Simulation summary

Compound, Symmetry, Functional, Formation energy [eV per atom]
orthorhombic ScNi6Al6, Immm, r²SCAN, -0.61
Cs2RbCr2Br7, I4/mmm, r²SCAN+U+rVV10, -1.52
cubic PdPtCu4, F-43m, r²SCAN, -0.07
Zr6CrSi2, P-62m, r²SCAN, -0.41
triclinic RbHg2InF8, P-1, r²SCAN, -2.21
tetragonal La2Au4Al3Si, P-4m2, r²SCAN, -0.78
triclinic C32H26O6, P-1, r²SCAN+rVV10, -0.16
K2SrBr4, Pbam, r²SCAN+rVV10, -2.17